ferroelectric LiNbO$_{3}$, F$_{\mathrm{i}}$ by r2SCAN (remark: the guest may have taken a host atom's site; this charge state isn't settled) -> Q$_{Bader}$(F), q = +3 -0.79 e, Q$_{Bader}$(F), q = +2 -0.81 e, Q$_{Bader}$(F), q = +1 -0.80 e